DFT results

hexagonal Cu3CaSe3 (space group P6_3/mmc) was studied in r²SCAN, where its width of the clear window above the lowest plasmon equals 0.50 eV, its width of the hyperbolic range of photon energy equals 0.40 eV, its chroma C* equals 12, its lightness L* equals 47, its redness a* equals 4 and its yellowness b* equals -11.

cubic LaSr3Ge4O12 (space group Im-3m) was studied in r²SCAN, where its width of the clear window above the lowest plasmon equals 3.51 eV, its width of the hyperbolic range of photon energy equals 0.00 eV, its chroma C* equals 21, its lightness L* equals 18, its redness a* equals -4 and its yellowness b* equals -20.

orthorhombic Bi3CaO7 (space group Pnma) was studied in r²SCAN, where its width of the clear window above the lowest plasmon equals 0.37 eV, its width of the hyperbolic range of photon energy equals 0.10 eV, its chroma C* equals 9, its lightness L* equals 46, its redness a* equals 9 and its yellowness b* equals -1.

tetragonal Ag2LaBaO4 (space group P4/mmm) was studied in r²SCAN, where its width of the clear window above the lowest plasmon equals 0.54 eV, its width of the hyperbolic range of photon energy equals 1.49 eV, its chroma C* equals 14, its lightness L* equals 38, its redness a* equals -3 and its yellowness b* equals -14.

orthorhombic Lu3CaCO3 (space group Pmmm) was studied in r²SCAN, where its width of the clear window above the lowest plasmon equals 0.43 eV, its width of the hyperbolic range of photon energy equals 0.02 eV, its chroma C* equals 9, its lightness L* equals 43, its redness a* equals 0.00 and its yellowness b* equals -9.

Within r²SCAN, cubic AlIn2S4 (space group Fd-3m) is found to have a width of the clear window above the lowest plasmon of 1.25 eV, a width of the hyperbolic range of photon energy of 0.00 eV, a chroma C* of 16, a lightness L* of 42, a redness a* of -6 and a yellowness b* of -15.

Within r²SCAN, tetragonal AlCu3S4 (space group I-42m) is found to have a width of the clear window above the lowest plasmon of 0.36 eV, a width of the hyperbolic range of photon energy of 0.00 eV, a chroma C* of 11, a lightness L* of 30, a redness a* of 11 and a yellowness b* of 0.0.

In2GaO4 (space group Fd-3m) was studied in r²SCAN, where its width of the clear window above the lowest plasmon equals 0.19 eV, its width of the hyperbolic range of photon energy equals 0.00 eV, its chroma C* equals 21, its lightness L* equals 34, its redness a* equals 12 and its yellowness b* equals 17.